{"formula": "cubic lutetium copper oxide (Lu5Cu3O12)", "sg": "I2_13", "case": "(100) facet", "xc": "r2SCAN+U", "surface formation energy [J m-2]": 1.5}
{"formula": "BiMo2O7", "sg": "Cmcm", "xc": "r2SCAN+rVV10", "ΔH_f [eV/atom]": -2.0}